DFT results

At the MACE-MPA-0 (machine-learned potential) level, Pb7Ge5O16 (Pm, monoclinic) (remark: doubtful: it relaxed to a cell whose proportions differ from the given one's by over 8%) shows an excess enthalpy over a mechanical mixture of P42/mbc Pb3O4 and P42/mbc Ge3O4 of 122.7 meV atom⁻¹.